[r²SCAN+rVV10] h-BN monolayer, free-standing, with a 21.8° tilt grain boundary of 5- and 7-membered rings with like-atom B-B bonds, and one Co atom (remark: not checked against measurements; assumes that the spin changes freely): penetration barrier from above, relative to the landing site = 1.68 eV, out-of-plane diffusion barrier across the sheet from the bottom side, from the landing site = 1.40 eV
[rev-vdW-DF2 on r²SCAN+rVV10 geometries] one Cu atom on free-standing graphene with a six-atom hole (one ring) whose 6 rim atoms each carry one H (remark: not checked against measurements; the top is a crossing of two electronic states): through-sheet diffusion barrier from where the atom lands = 1.02 eV
[rev-vdW-DF2 on r²SCAN+rVV10 geometries] one Ru adatom on freestanding perfect 1H-MoS₂ monolayer with the in-plane lattice expanded by 4% biaxially (remark: not checked against measurements; assumes that the spin changes freely): through-sheet diffusion barrier from where the atom lands = 0.95 eV, out-of-plane migration barrier through the layer, starting at the deepest site = 1.25 eV
[RPBE on r²SCAN+rVV10 geometries] single Hf atom on free-standing graphene with a C monovacancy whose 3 edge atoms are substituted by N (remark: not checked against measurements; assumes that the spin changes freely; leaving the opening costs more): through-sheet diffusion barrier from where the atom lands = 1.55 eV
[HSE06+rVV10 on r²SCAN+rVV10 geometries] single In adatom on free-standing graphene with a divacancy whose reconstruction gives three five-membered and three seven-membered rings (remark: not checked against measurements): through-sheet diffusion barrier from where the atom lands = 7.33 eV
[HSE06+rVV10 on r²SCAN+rVV10 geometries] one Na atom on defect-free freestanding single-layer GaSe (remark: not checked against measurements): through-sheet diffusion barrier from where the atom lands = 1.51 eV
[HSE06+rVV10 on r²SCAN+rVV10 geometries] single K atom on unsupported 1H-phase WS₂ monolayer with one substitutional O at an upper-face S site (remark: not checked against measurements): penetration barrier from above, relative to the landing site = 10.81 eV, out-of-plane diffusion barrier across the sheet from the bottom side, from the landing site = 10.35 eV
[r²SCAN+rVV10] single Rh atom on suspended graphene with a one-ring pore (six C atoms removed) and O substituted at its 6 rim sites (remark: not checked against measurements): through-sheet diffusion barrier from where the atom lands = 1.55 eV
[RPBE on rev-vdW-DF2 geometries] one Zr atom on free-standing monolayer 1H-TaS2 with one Ta vacancy (remark: not checked against measurements; a trap on the path costs more to leave; leaving the opening costs more): through-sheet diffusion barrier from where the atom lands = 0.03 eV
[RPBE on rev-vdW-DF2 geometries] single Mo adatom on a free-standing pristine 1H-NbS₂ monolayer (remark: not checked against measurements): through-sheet diffusion barrier from where the atom lands = 1.90 eV, out-of-plane migration barrier through the layer, starting at the deepest site = 2.08 eV
[r²SCAN+rVV10] 1T-HfS₂ monolayer, free-standing, with adjacent upper-face and lower-face S vacancies at minimum separation and one Ti atom (remark: not checked against measurements; the highest hop lies on one face, not in the crossing): through-sheet diffusion barrier from where the atom lands = 1.94 eV
[rev-vdW-DF2 on r²SCAN+rVV10 geometries] single Cr adatom on a free-standing pristine 1H-WSe₂ monolayer (remark: not checked against measurements; assumes that the spin changes freely): through-sheet diffusion barrier from where the atom lands = 1.99 eV
[RPBE on r²SCAN+rVV10 geometries] one Ti atom on defect-free freestanding single-layer GaS (remark: not checked against measurements; a trap on the path costs more to leave; the highest hop lies on one face, not in the crossing): through-sheet diffusion barrier from where the atom lands = 0.01 eV
[rev-vdW-DF2 on r²SCAN+rVV10 geometries] Au adatom on a free-standing 1H-WS₂ monolayer containing a single top-layer S vacancy (remark: not checked against measurements): penetration barrier from above, relative to the landing site = 6.59 eV, out-of-plane diffusion barrier across the sheet from the bottom side, from the landing site = 4.82 eV
[rev-vdW-DF2 on r²SCAN+rVV10 geometries] one Pb atom on free-standing monolayer 1T-PtS2 with two S vacancies, one in each face and as close as they can be (remark: not checked against measurements; the empty opening is metastable): through-sheet diffusion barrier from where the atom lands = 2.14 eV
[RPBE on r²SCAN+rVV10 geometries] single Ag atom on suspended single-layer 1T-SnS₂ with one V_S in the top face (remark: not checked against measurements): penetration barrier from above, relative to the landing site = 1.46 eV, out-of-plane diffusion barrier across the sheet from the bottom side, from the landing site = 1.50 eV